RPBE on r2SCAN geometries predicts that the recoil ejection of AlCl3 from the surface of OH-bearing amorphous Al₂O₃ in reconstructed form, with HCl added at 5.4 per nm² (1.11 nm² cell, 0 K, initial velocity along the outward normal given to the whole AlCl₃ unit, which is anchored by 1 Al-O bond and whose Al sits 1.57 Å below the top atom) (remark: not checked against measurements; a learned potential made the glass) has a neutral AlCl₃ removal energy at frozen geometry of 3.10 eV. PBEsol on r2SCAN+rVV10 geometries predicts that anatase TiO₂ co-doped with 2 Zn and 4 Sb on Ti sites per 12 formula units (lowest arrangement found, stress-free, space group Cc, the ideal anatase cell's axes a ≤ b) (remark: not checked against measurements) has a mean Z*aa(Sb) of 5.46 e, an average Z*bb(Sb) of 5.22 e, an average c-axis Born charge of antimony of 4.88 e, a mean Z*aa(O) of -2.44 e, an average Z*bb(O) of -2.48 e and an average c-axis Born charge of oxygen of -2.31 e. RPBE at r2SCAN's lattice predicts that the manganese–beryllium complex (Mn_{Ga}–Beᵢ) in gallium(III) nitride (GaN) (charge +2, Cs symmetry, local vibrational mode: the highest of 7) has a harmonic frequency ω of 862 1/cm. optB86b-vdW on r2SCAN geometries gives an interstitial nickel atom in zirconium disilicide (ZrSi₂) in Cmcm, No. 63 (remark: not checked against measurements) an E_sol(Ni) vs. bulk Ni of -0.94 eV. r²SCAN predicts that an O atom (bonded to 1 Ga and 2 Zn; to 1 Ga and 3 Zn without the defect; 3.46 Å from the defect) at interstitial H (charge -1; as H on metal; nearest metals Ga at 1.5 Å, Zn at 2.2 Å, Ga at 2.7 Å, Ga at 3.2 Å and Zn at 3.7 Å) in a-Ga-Zn-O (cation ratio Ga:Zn = 2:1) (remark: such values missed their lab check; a learned potential made the glass; usually not the lowest form at this charge) has a ¹⁷O C_Q of 4.28 MHz and a quadrupolar asymmetry of 0.32. r2SCAN on r2SCAN+rVV10 geometries gives a surface O atom (bonded to 2 Hf, and to Ta of the adsorbate; 0.2 Å above the adsorbate-free surface's top heavy atom) beside the adsorbed product of the step Ta(NMe2)5 → Ta(NMe2)4* + NMe2* on bare monoclinic HfO2(-111) (coverage 0.76 per nm²) (remark: the product may have lower forms) a Bader atomic charge q(O) in the electronic ground state of -1.26 e and an O Bader charge (core-hole state, incl. hole charge) of -0.79 e. harmonic transition-state theory on RPBE//rev-vdW-DF2 gives Ni(iPr-amd)2* → Ni(CH₃CH(CH₃)NC(CH₃)NC(CH₃)CH₃)(iPr-amd)* + H* on Al/Ni-terminated NiAl(110) precovered with 2.4 CH₃ per 100 Å² (1.64 nm² cell, iPr-amd: N,N'-diisopropylacetamidinate) (remark: the barrier may be far too high, as the path may not begin at the reactant's lowest pose; the surface itself rearranges; any barrier to entering the layer is left out; may be too fast, as any rise to the separated fragments isn't counted) a log10 of the reactive sticking probability at 300 °C, assuming no blocking by the layer of -24.5. optB88-vdW on rev-vdW-DF2 geometries gives an ordered monolayer of the phosphonic acid C6H7O3P (R-PO(OH)2 → RPO3* + H2, R = phenyl) on (110) face of bare tantalum (4.35 × 10¹⁴ molecules/cm², 2 per cell) (remark: not checked against measurements) an energy change per molecule on reaction of the gas with the uncoated surface (negative if energy is released) of -4.54 eV.